compound & system & method & restoring force on SiCl at 129.03 fs [eV/Å] & restoring force on SiCl at 159.54 fs [eV/Å] & restoring force on SiCl at 194.42 fs [eV/Å] \\
\hline
Si0.5Ge0.5(100)-(2×1), with one H on each dimer atom, then modified (H replaced by Cl: 6.5 per nm²) & recoil ejection of SiCl from the surface, kick along the outward normal to the group SiCl as a whole, which has 3 Si-Ge bonds to the surface and whose Si lies 2.03 Å below the highest atom, 1.22 nm² cell at 0 K, one trajectory after a recoil of 7.543 eV & r2SCAN molecular dynamics & 0.51 & 0.38 & 0.18 \\